Calculated properties

With GGA-PBEsol, we obtain for wurtzite BP (external pressure of 2.5 GPa) a lowest zone-center optical phonon frequency (negative if imaginary) of 208.6 1/cm and an average high-frequency dielectric constant of 9.258. Experiment gives BP (F-43m) at ambient pressure an electronic permittivity of 7.8 (300 K). Calculations on AuCl [P6_3mc, No. 186] with r²SCAN yield a lowest zone-center optical phonon frequency (negative if imaginary) of -76.17 1/cm. With GGA-PBE, we obtain for Ba2ZrSnO6 [Fm-3m] a lowest zone-center optical phonon frequency (negative if imaginary) of 68.14 1/cm, an average high-frequency dielectric constant of 4.632, an orientationally averaged refractive index in the long-wavelength limit of 2.152 and an extraordinary minus ordinary refractive index of 0.000. Calculations on Au6AsPO8 [P23, No. 195] with SevenNet-l3i5 (machine-learned potential) yield a lowest zone-center optical phonon frequency (negative if imaginary) of -98.56 1/cm. Calculations on LiCu3In2 [P63/mmc] with MACE-MPA-0 (machine-learned potential) yield a lowest zone-center optical phonon frequency (negative if imaginary) of 31.75 1/cm. With GGA-PBEsol, we obtain for MnCo2Ge [Fm-3m] a lowest zone-center optical phonon frequency (negative if imaginary) of 224.1 1/cm. With SevenNet-0 (machine-learned potential), we obtain for NaZnSn [P63/mmc] (remark: doubtful: it relaxed to a cell whose proportions differ from the given one's by over 8%) a lowest zone-center optical phonon frequency (negative if imaginary) of -58.48 1/cm. With PET-OMat-S (machine-learned potential), we obtain for Ta5MoN6 [P-6m2] a lowest zone-center optical phonon frequency (negative if imaginary) of 62.60 1/cm.